Calculations on Sr2ZnNAs (P21/m) with PBEsol yield an electron band mass of 0.64 m0. Calculations on monoclinic CsKO2 (C2/c, #15) with SCAN yield an electron band mass of 0.95 m0.